First-principles data

formula, space group, system, method, mean distance to the nearest neighbour [Å], distance between the film's outermost nuclei [Å], shortest distance between two atoms [Å]
orthorhombic Mo2C (010) surface, Pnnm, 10.4 Å film, DFT-r2SCAN, 2.077, 9.012, 2.020